{"formula": "monoclinic (P21/c) Hf0.5Zr0.5O2 with Sc on 6.25% of the cation sites and compensating vacancies on 1.56% of the O sites", "case": "clamped to the polar phase's (111) plane at +2% biaxial strain, in its own lowest orientation, one quasi-random Hf15Zr15Sc2O63 cell", "xc": "r2SCAN meta-GGA", "remark": "not checked against measurements", "film energy relative to the polar orthorhombic phase (Pca2_1) film [meV per formula unit]": -12.6}
{"formula": "amorphous Al2O3 with 7.2 OH per nm²", "case": "HfCl4 adsorbed on a full inhibitor layer of acetylacetone (enol) (bound by Hacac + OH* → C5H7O2* + H2O; 3.6 per nm²), 1.11 nm² cell", "xc": "rev-vdW-DF2//r2SCAN+rVV10", "remark": "not checked against measurements; one patch of a glass that a learned potential made; the slab has a lower form", "molecular adsorption energy (negative if bound) [eV]": -1.42}
{"formula": "gaseous Al(C2H5)2(dmap)", "case": "dmap: 1-dimethylamino-2-propoxide", "xc": "PBE0-D3(BJ)", "static dipole moment [D]": 4.61, "HOMO eigenvalue [eV]": -6.19, "calculated E_LUMO − E_HOMO [eV]": 5.80, "vibrational zero-point energy [kJ mol⁻¹]": 796.5, "absolute entropy at 298 K and standard pressure [J/(mol K)]": 527}
{"formula": "cubic magnesium monoxide (MgO)", "sg": "Fm-3m", "case": "primary knock-on oxygen atom, coordination 6 Mg, 184-atom box, 0 K, recoil angle ≈3° to [100] and 3° to a PKA-to-neighbor bond vector, impact parameter b = 0.1 Å for Mg 2.1 Å ahead", "xc": "r2SCAN molecular dynamics", "remark": "this method missed its lab check in oxides; from the kinematics of one head-on collision with a free atom", "threshold Xe ion energy for any lasting displacement damage [eV]": 263, "electron beam energy threshold for any lasting displacement damage [keV]": 500}
{"formula": "melt-quenched amorphous InGaZnO4 (quench rate 3 K/ps)", "case": "In atom (neighbours O at 2.04, 2.16, 2.19, 2.23, 2.24 and 2.63 Å; nearest metal In at 3.22 Å; 2.28 Å from the defect) at interstitial H (charge +1; as a hydroxyl; nearest metals In at 2.3 Å, Zn at 2.4 Å, Zn at 2.4 Å, Ga at 2.7 Å and In at 2.8 Å)", "xc": "r2SCAN meta-GGA", "remark": "such values missed their lab check, which had only other elements; a learned potential made the glass; includes a lasting rearrangement of the glass", "quadrupole coupling constant C_Q of ¹¹⁵In [MHz]": 253, "quadrupolar asymmetry": 0.70}
{"formula": "the gas-phase dissociation InBr3(NCMe) → InBr2(NCMe) + Br", "case": "NCMe: acetonitrile", "xc": "ωB97M-V//ωB97X-D3(BJ)", "remark": "not checked against measurements", "ΔE_diss(0 K) [eV]": 3.37}
{"formula": "Si-terminated (021) surface of C49-TiSi2 (indexed with a < c < b) with a layer of adsorbed F atoms", "case": "1.36 nm² surface supercell", "xc": "r2SCAN+rVV10//rev-vdW-DF2", "remark": "not checked against measurements; the surface itself rearranges; lies above a mixture of thinner and denser layers in rev-vdW-DF2", "integral formation energy per adsorbate at 7.4 nm⁻², referred to gaseous F2 [eV]": -4.20}
{"formula": "gallium mononitride (GaN)", "case": "defect pair of a hydrogen interstitial and a fluorine interstitial, q = 0, point group Cs", "xc": "RPBE at r2SCAN's lattice", "H-N bond distance at the defect site [Å]": 1.014, "d(H···F) from the defect H to the closest acceptor it faces [Å]": 1.921, "F-H bond distance at the defect site [Å]": 1.921}